Calculated properties

formula & space group & case & functional & volume [Å³ per atom] \\
\hline
Nb$_{5}$Pt$_{3}$ & Cmmm, No. 65 & - & HSE03 & 16.6 \\
TiNb$_{2}$CN$_{2}$ & P-3m1, No. 164 & - & PBEsol & 10.3 \\
barium aluminum niobate & Fm-3m, No. 225 & - & HSE06 & 12.5 \\
Ti$_{2}$Rh & I4/mmm, No. 139 & - & AM05 & 14.8 \\
AuCuIn$_{4}$ & P4/mmm, No. 123 & +1% equibiaxial strain in (110) & r2SCAN+SOC & 22.3 \\
InAl$_{2}$Sb$_{3}$ & I-4m2, No. 119 & - & HSE06 & 31.1 \\
Al2STeSe & Cc, No. 9 & - & PBEsol & 26.0 \\
BaGaSi & P-6m2 & - & r2SCAN+D3(BJ) & 26.3 \\